First-principles data

At the HSE level, Os on Ti's site in tetragonal SrTiO3 (space group I4/mcm) (net spin 3 μB at charge +1 and 2 μB at charge 0) (remark: depends on the cell's size; may include a distortion of the host itself) shows an ε(1+/0) − Ev of 2.60 eV and a donor ionization energy (1+/0) of 0.76 eV.
According to HISS, a tungsten-on-hafnium substitution in ferroelectric orthorhombic hafnia (total magnetic moment 2 μB for q = 0 and 3 μB for q = -1) (remark: a lower electronic state was found; such barriers missed their lab check, and real ones can be far lower) has a classical thermal barrier for electron capture from the 1D configuration-coordinate model, starting charge state 0 of 0.00 eV and a Marcus barrier for electron capture in charge state 0 of 0.00 eV.